First-principles data

| formula | symmetry | case | method | ΔH_f [eV per atom] |
|---|---|---|---|---|
| MgHf2TaN5 | P1 | no spin | r2SCAN | -1.57 |